second transition state in the aqueous cleavage of the Si-O bond of Si(CH3)(OH)2-OSiH3 (a cluster model of a low-k organosilicate) by H3PO4 with H3O⁺, 3 further explicit waters, etchant at 1 mol/L, its parts already together, associative path; at this point: Si-O breaks and H transfer by B3LYP-D4/C-PCM → Si–O_LG distance (LG: leaving group) 1.925 Å, imag. freq. (abs. value) 624 cm^-1
missing O atom near the interface of amorphous HfO₂ with amorphous Al₂O₃, interface 2, depth 1.7 Å into a-HfO₂, CN(Al) = 1, CN(Hf) = 2 by TASK (remark: one site in one model; includes a wider rearrangement of the stack; the carrier is trapped on other atoms nearby; not converged with the cell's size; a lower structure may be missing; the same calculation in HSE06 missed its lab check) → Hubbard U of the defect level, U_eff, with q = +1 as the middle charge state 1.06 eV
an O vacancy holding one H in amorphous In-Ga-Zn oxide (In:Ga:Zn = 4:2:3), mean over sites by r²SCAN (remark: a learned potential made the glass; not checked against measurements; in r2SCAN it would probably ionise first at some sites) → easiest single-hop barrier for conversion of metal-bound hydrogen to hydroxyl, charge state +1 1.13 eV, smallest activation energy for an elementary H jump between metal cations, charge state +1 1.74 eV
W₇₂Si₁₈N₁₀ as a non-crystalline solid, melt-quenched, frozen ions by PBEsol + Kubo-Greenwood (remark: the same calculation in r2SCAN missed its lab check on glasses; a learned potential made the glass) → electrical resistivity in the T → 0 limit 156 μΩ·cm
wurtzite GaN doped with 8.33% La on the cation sites, (0001)-oriented film at 0% biaxial strain, single Ga₄₄La₄N₄₈ special quasirandom structure by PBEsol (remark: not checked against measurements) → static dielectric constant in the c-plane, strain-clamped 11.77, clamped static relative permittivity along the c axis 13.23
amorphous In-Ga-Zn oxide (In:Ga:Zn = 1:4:1), O atom (bonded to 1 In and 2 Ga; 2.41 Å from the defect) at interstitial H (charge +1; as a hydroxyl; nearest metals Ga at 2.5 Å, In at 2.7 Å, Ga at 2.8 Å, In at 3.1 Å and Ga at 3.2 Å) by r²SCAN (remark: such values missed their lab check; a learned potential made the glass) → ¹⁷O QCC (C_Q) 3.86 MHz, η (EFG) 0.45
hydroxylated MgO(111), with 13.1 bridging OH per nm², band of the torsion of CH3 bonded to Si (mixed with the motion of the slab's own bonds; 2 modes per cell) at the reacting site after the step O-H* + SiMe3(NMe2) → O-SiMe3* + HNMe2, supercell cross-section 0.9 nm² by PBEsol (remark: such values missed their lab check in r2SCAN+rVV10; the product may have lower forms; less sure, as it couples to atoms that were held) → intensity-weighted mean harmonic frequency 295 cm^-1
gas-phase reaction [Mg(NiPr2)2]2 → 2 Mg(NiPr2)2 by r2SCAN-D4//PBE0-D3(BJ) (remark: not checked against measurements) → reaction enthalpy for dissociation at 298 K 169.1 kJ mol⁻¹
polar o-HfO₂ with 3.12% of the cations replaced by Sr and 1.56% of the O sites left vacant as compensation, (111) film biaxially strained by -1%, one Hf₃₁SrO₆₃ SQS, P reversal in 32 f.u., lowest path found, path unconstrained by HSE06 on r2SCAN+rVV10 geometries (remark: not checked against measurements) → barrier height for polarization switching 36.6 meV per formula unit
*CH₃CH₂CH₂ → *CH₃CHCH₂ + *H over Cu(111) by harmonic transition-state theory on RPBE//rev-vdW-DF2 → 200 °C forward rate constant, log10(k/s⁻¹) 4.8, 300 °C forward rate constant, log10(k/s⁻¹) 6.2, 400 °C forward rate constant, log10(k/s⁻¹) 7.1, log10 of the site-normalized backward rate constant in s⁻¹ at unit coverages, 300 °C 6.8
glassy InGaZnO₄, In atom (with a share of the trapped electrons; neighbours O at 2.11, 2.27, 2.32, 2.40 and 2.44 Å; nearest metal Ga at 2.65 Å; 2.29 Å from the defect) at an O vacancy holding one H (charge -1; as H on metal; the missing O was bonded to 3 In and 1 Ga; nearest metals Ga at 2.0 Å, Ga at 2.2 Å, In at 2.3 Å, In at 2.3 Å and In at 2.9 Å) by r²SCAN (remark: not checked against measurements; a learned potential made the glass; metals trap two of the electrons, and in HSE06 such forms are almost never as stable as charge +1; includes a lasting rearrangement of the glass; without the cell's charged background, about 0.2 eV higher per unit of positive charge; with the core hole its sign may differ) → In 1s BE shift (initial state only) vs. mean In BE of the defect-free film 0.21 eV, In 1s BE shift (initial state only, same atom, defective minus pristine) 0.11 eV
RuSi [Pm-3m], O trapped at a vacancy of Si, O next to 1 Si, including the vacancy's formation, O taken from O2 gas, removed Si referred to the pure element by RPBE on rescaled r2SCAN geometries (remark: not checked against measurements) → E_sol (no ZPE) 1.45 eV, dissolution energy with r2SCAN zero-point correction 1.48 eV
HCl adsorbed on graphite(0001), coverage 0.77 × 10¹⁴ cm⁻², molecular state by RPA@PBEsol//r2SCAN+rVV10 (remark: not checked against measurements) → E_ads (negative for stable adsorption) -0.13 eV
anatase-phase TiO₂ in which 1 Mg and 2 Sb replace Ti atoms in a cell of 8 formula units, most stable configuration found, fully relaxed cell, P2 symmetry, ideal anatase axes with a ≤ b by r2SCAN+rVV10 (remark: not checked against measurements) → length of lattice vector a 3.820 Å, b 3.820 Å, c-axis length 9.747 Å, unit-cell volume per formula unit (V/Z) 35.56 Å^3
gas-phase reaction La(NEtMe)3 + H2O → La(NEtMe)2(OH) + HNEtMe by ωB97M-V → modulus of the imaginary harmonic frequency of the transition structure 245 cm^-1, breaking O-H bond length in the transition state 1.075 Å, breaking La-N bond length in the transition state 2.450 Å, r‡(N···H), forming 1.549 Å, r‡(La···O), forming 2.561 Å
2H-WSe₂, vacancy-vacancy pair (V(Se)–V(Se)), 2H polytype, experimental lattice constants, charge state 0 by r²SCAN (remark: the vacancy's electrons may be shared out unevenly) → average partial charge from Bader analysis of 3 tungsten atoms 1.6 Å away from the defect center 0.75 e, average partial charge from Bader analysis of 2 selenium atoms 3.5 Å away from the defect center -0.54 e, average partial charge from Bader analysis of 10 selenium atoms 3.6 Å away from the defect center -0.54 e, Bader charge of one Se atom 5.2 Å from the defect center -0.54 e